Calculated properties

DFT-r2SCAN gives Hf on Si's site next to O on N's site in beta-Si3N4 (P63/m) (charge -3, on the N site with 3 Si at 1.73 to 1.74 Å) (remark: such values missed their lab check; the frozen core may make Si's shifts 10 to 20% too large) an initial-state Si 2p core-level binding-energy shift relative to the perfect crystal, averaged over 2 atoms 2.2 Å from the defect center of -2.71 eV, a Si 2p XPS binding energy shift from the pristine host (initial-state approximation, one atom 2.4 Å away from the defect center) of -1.65 eV, a Si 2p XPS binding energy shift from the pristine host (initial-state approximation, one atom 3.3 Å away from the defect center) of -1.70 eV and a Si 2p XPS binding energy shift from the pristine host (initial-state approximation, one atom 4.0 Å away from the defect center) of -0.90 eV. DFT-r2SCAN predicts that the P_Si-Mg_Si complex in 4H-silicon carbide (4H structure, charge state -1, at the silicon site coordinated by 4 carbon atoms at 1.88 to 1.89 Å) (remark: such values missed their lab check) has a Si 2p XPS binding energy shift from the pristine host (initial-state approximation, one atom 3.4 Å away from the defect center) of -0.65 eV, a C 1s XPS binding energy shift from the pristine host (initial-state approximation, one atom 3.5 Å away from the defect center) of -1.66 eV, a mean Si 2p BE shift vs. defect-free bulk in the initial-state approximation (3 atoms 4.1 Å from the defect centre, lower-valued of 2 groups at this distance) of -0.66 eV, an average initial-state Si 2p core-level shift (CLS, binding-energy scale) from pristine bulk for 2 atoms in the shell 4.1 Å from the defect center, higher in value of the shell's 2 environments of -0.10 eV and a Si 2p XPS binding energy shift from the pristine host (initial-state approximation, one atom 4.6 Å away from the defect center) of -0.65 eV.